Simulation summary

Within r²SCAN+rVV10, the reaction Mo(CO)6 → MoC6O6(NH2)* (in which the surface's Si-N bond parts, with what it took from the surface in brackets) on low-cristobalite SiO2(101) carrying 4.9 surface-bound NH2 species per nm² (1.63 nm² periodic slab model) (remark: this method missed its lab check on barriers; the slab has a lower form; the surface is metastable, as it has a lower form) is found to have an activation barrier relative to the adsorbed state of 1.52 eV and an apparent barrier (transition state vs. separated reactants) of 1.00 eV.
Within transition-state theory on r²SCAN+rVV10, the reaction O-H* + HfCpCl3 → O-Hf(C5H5)Cl2* + HCl (HfCpCl3 = trichloro(cyclopentadienyl)hafnium) at a full inhibitor layer of butanethiol (bound by BuSH + OH* → C4H9S* + H2O; 3.3 per nm²) on OH-terminated amorphous HfO2 (6.7 OH nm⁻²) (surface cell area 1.19 nm², p = 10 Pa) (remark: not checked against measurements; from a constrained structure, not a true saddle; one patch of a glass that a learned potential made; with estimated vibrations) is found to have a log10 of the site-normalised net rate (s⁻¹) at 150 °C, parallel reactions not considered of -0.5, a log10 of the site-normalised net rate (s⁻¹) at 250 °C, parallel reactions not considered of 0.0 and a log10 of the site-normalised net rate (s⁻¹) at 350 °C, parallel reactions not considered of -0.5.
The reaction Ru(chd)(CO)2* + H2 → RuH(chd)(CO)2* + H* (with that H on an atom that held the fragment) on TiN(111), with a full layer of O in the places of the next N, and H on one O in three, carrying the product of Ru(chd)(CO)3 → Ru(chd)(CO)2* + CO (0.93 nm² periodic slab model) was studied in r²SCAN+rVV10 (remark: other bonds change too), where its length of the H-O bond created by the reaction, measured in the product equals 1.05 Å and its length of the Ru-H bond created by the reaction, measured in the product equals 1.68 Å.
Within optB88-vdW//r²SCAN+rVV10, the reaction [C4H11O3Si]H* + Hf(NMe2)4 → [C4H11O3Si]Hf(NMe2)3* + HNMe2 (Hf(NMe2)4 = tetrakis(dimethylamido)hafnium) at a full inhibitor layer of butyltrihydroxysilane (bound by Si(nBu)(OH)3 → SiC4H11O3* + ½ H2; 5.4 per nm²) on clean (111) facet of Cu (1.48 nm² periodic slab model) (remark: not checked against measurements; from a constrained structure, not a true saddle; the reference layer relaxed to a lower form) is found to have an apparent barrier (transition state vs. separated reactants) of 3.88 eV and an activation barrier relative to the adsorbed state of 4.60 eV.
Within rev-vdW-DF2//r²SCAN+rVV10, the reaction Hf(NMe2)4 → Hf(NMe2)3* + NMe2* (Hf(NMe2)4 = tetrakis(dimethylamido)hafnium) at a full inhibitor layer of aniline (bound by aniline → C6H6N* + ½ H2; 2.7 per nm²), less one molecule per cell, on clean (110) facet of W (1.48 nm² periodic slab model) (remark: not checked against measurements) is found to have an adsorbed-product state energy with respect to the isolated reactants of 0.12 eV.
Within transition-state theory on r²SCAN+rVV10, the reaction [C6H5O]* + Ru(tmm)(CO)3 → [C6H5O]Ru(tmm)(CO)2* + CO (Ru(tmm)(CO)3 = tricarbonyl(trimethylenemethane)ruthenium) at a full inhibitor layer of phenol (bound by phenol → C6H5O* + ½ H2; 2.5 per nm²) on clean (0001) facet of Ru (surface cell area 1.57 nm², p = 10 Pa) (remark: not checked against measurements; with estimated vibrations) is found to have a log10 of the site-normalised net rate (s⁻¹) at 150 °C, parallel reactions not considered of -15.5, a log10 of the site-normalised net rate (s⁻¹) at 250 °C, parallel reactions not considered of -12.8 and a log10 of the site-normalised net rate (s⁻¹) at 350 °C, parallel reactions not considered of -10.9.